Computed values

MACE-MPA-0 (machine-learned potential) predicts that Ni$_4$FePt [Pmmm, No. 47] has a formation energy from the elements of -0.09 eV/atom.

PBEsol+D3 predicts that AlGa$_2$AgLa [I$\bar{4}$m2, No. 119] has a formation energy from the elements of -0.59 eV/atom.

r2SCAN meta-GGA predicts that Pt$_6$CoMn [P4mm, No. 99] (remark: doubtful: it includes the strain energy of another functional's geometry) has a formation energy from the elements of -0.32 eV/atom.

r2SCAN meta-GGA gives BAl6N6Sb [R3m] a formation energy from the elements of -1.14 eV/atom.

HSE06 hybrid DFT predicts that NiTeBr [R3m, No. 160] (remark: doubtful: it includes the strain energy of another functional's geometry) has a formation energy from the elements of -0.26 eV/atom.

DFT (PBEsol) predicts that SnPu$_3$ [P4mm, No. 99] (remark: doubtful) has a formation energy from the elements of -0.51 eV/atom.

SCAN+rVV10 predicts that Pb2Sn2HgS5 [Cm] (remark: doubtful: it includes the strain energy of another functional's geometry) has a formation energy from the elements of -0.46 eV/atom.

PET-OMat-S (machine-learned potential) gives GaScGd [I4/mmm, No. 139] a formation energy from the elements of -0.45 eV/atom.

r2SCAN meta-GGA predicts that In$_2$Pb$_3$O$_5$Se [P4/mmm, No. 123] has a formation energy from the elements of -1.26 eV/atom.

DFT (PBEsol) predicts that TiNbGe2Si2 [F222] has a formation energy from the elements of -0.55 eV/atom.

r2SCAN meta-GGA predicts that Al$_5$GaIr$_6$ [Cmmm, No. 65] has a formation energy from the elements of -0.93 eV/atom.

HSE06 hybrid DFT predicts that CuIr [Pm$\bar{3}$m, No. 221] (remark: doubtful: it includes the strain energy of another functional's geometry) has a formation energy from the elements of 0.34 eV/atom.

SCAN gives KAgH3 [I4/mmm] (remark: doubtful: it includes the strain energy of another functional's geometry) a formation energy from the elements of -0.06 eV/atom.

r2SCAN meta-GGA gives Hf$_2$LaKO$_6$ [Amm2, No. 38] a formation energy from the elements of -3.65 eV/atom.

r2SCAN meta-GGA gives W2MoCrN4 [P-62m] (remark: doubtful) a formation energy from the elements of -0.37 eV/atom.

r2SCAN+rVV10 gives AlCoCl$_6$ [C2/m, No. 12] a formation energy from the elements of -1.39 eV/atom.